We ran DFT-PBEsol on Nb2W2CN3 (Pm) and found that its theoretical energy gap is 0.00 eV.